r2SCAN+SOC gives an AuPdPt₂Mg₄(101̄0) slab (R3̄m, no. 166) (3.9 Å thick) (remark: doubtful: it includes the strain energy of another functional's geometry) a surface energy per unit area of 1.36 J/m^2.

hybrid DFT (HSE06) predicts that a SiSn(112̄0) slab (P6₃mc, no. 186) (hydrogen-terminated film, 4.2 Å thick) has a calculated E_g (direct) of 3.712 eV.